Computed values

Substitutional Si on the Te site in Bi3SbTe6 [R-3m] (ordered alloy, host site 6c (3 × Bi, ⟨d⟩ = 3.07 Å), μ_i = μ_i(pure element)) was studied in rev-vdW-DF2 with HSE06 band edges (remark: not checked against measurements), where its midgap formation energy equals 1.96 eV and its most stable charge state with the Fermi level at midgap equals -2 e.
Substitutional Br on the P site in zinc-blende gallium monophosphide (atoms exchanged with reservoirs of the pure elements) was studied in r2SCAN with HSE06 band edges (remark: not checked against measurements), where its midgap formation energy equals 1.83 eV and its most stable charge state with the Fermi level at midgap equals 2 e.
Substitutional Re on the Al site in zinc-blende aluminum monophosphide [F-43m] (atoms exchanged with reservoirs of the pure elements) was studied in HSE06 hybrid DFT (remark: a hybrid suits this metal reservoir poorly; not checked against measurements), where its midgap formation energy equals 3.44 eV, its most stable charge state with the Fermi level at midgap equals 0.00 e, its E_form at the VBM (q = +2) equals 2.18 eV, its E_form at the VBM (q = +1) equals 2.50 eV, its E_form at the VBM (q = 0) equals 3.44 eV and its E_form at the VBM (q = -1) equals 5.70 eV.
Within r2SCAN with HSE06 band edges, substitutional Bi on the Zn site in zinc-blende ZnSe (atoms exchanged with reservoirs of the pure elements) (remark: not converged with the cell's size; not checked against measurements) is found to have a midgap formation energy of 2.31 eV and a most stable charge state with the Fermi level at midgap of 1 e.
Substitutional Nb on the Pb site in lead zirconate titanate 50/50 [R3m] (site 3a, first shell 9 × O at 2.77 Å on average, μ_i = μ_i(elemental)) was studied in rev-vdW-DF2 with HSE06 band edges (remark: a lower state may be missing; not checked against measurements), where its midgap formation energy equals -2.01 eV and its most stable charge state with the Fermi level at midgap equals 3 e.
Substitutional Ca on the Pb site in galena (lead monosulfide) [Fm-3m] (atoms exchanged with reservoirs of the pure elements) was studied in r2SCAN+rVV10 with HSE06 band edges (remark: not checked against measurements), where its midgap formation energy equals -3.50 eV and its most stable charge state with the Fermi level at midgap equals 0.00 e.
I on Te's site in Mg3CdTe4 [P-43m] (an ordered alloy, with the pure elements as reservoirs) was studied in r2SCAN+rVV10 with HSE06 band edges (remark: not checked against measurements), where its midgap formation energy equals 0.14 eV and its most stable charge state with the Fermi level at midgap equals 1 e.
Substitutional Be on the In site in InAlP2 [P-4m2] (atoms exchanged with reservoirs of the pure elements) was studied in r2SCAN with HSE06 band edges (remark: not checked against measurements), where its midgap formation energy equals 0.28 eV and its most stable charge state with the Fermi level at midgap equals -1 e.
Substitutional Ni on the Bi site in α-dibismuth triselenide (atoms exchanged with reservoirs of the pure elements) was studied in r2SCAN+rVV10 with HSE06 band edges (remark: not checked against measurements), where its midgap formation energy equals 1.15 eV and its most stable charge state with the Fermi level at midgap equals -1 e.
Within HSE06 hybrid DFT, substitutional Ti on the Al site in rhombohedral perovskite lanthanum aluminium oxide (atoms exchanged with reservoirs of the pure elements) (remark: a hybrid suits this metal reservoir poorly; not checked against measurements) is found to have a midgap formation energy of -0.75 eV, a most stable charge state with the Fermi level at midgap of 1 e, an E_form at the VBM (q = +1) of -3.49 eV, an E_form at the VBM (q = 0) of 0.56 eV and an E_form at the VBM (q = -1) of 5.98 eV.
Si at an interstitial site in zinc-blende cadmium(II) telluride [F-43m] (atoms exchanged with reservoirs of the pure elements) was studied in r2SCAN+rVV10 with HSE06 band edges (remark: a lower state may be missing; not checked against measurements), where its midgap formation energy equals 2.79 eV and its most stable charge state with the Fermi level at midgap equals 2 e.
Within HSE06 hybrid DFT, Li at an interstitial site in Al2SbAs [P-4m2] (ordered compound, μ_i set to the pure elements) (remark: a lower state may be missing; not checked against measurements) is found to have a midgap formation energy of -0.54 eV, a most stable charge state with the Fermi level at midgap of 1 e and an E_form at the VBM (q = +1) of -1.21 eV.